DFT results

near-interfacial O_i defect in an a-HfO2/a-InGaZnO4 stack, 3.2 Å into the amorphous HfO2 from interface 2, bonded to 1 Hf + 1 O at charge +2, bonded to 1 Ga + 2 In + 1 Zn at charge -2 by DFT-HSE06 (remark: one site in one model; the defect moves or rebonds away from this site; its depth differs with its charge; this method missed its lab check) → isotropic O-17 hyperfine coupling of the atom with the most spin (charge state -1) -81.0 MHz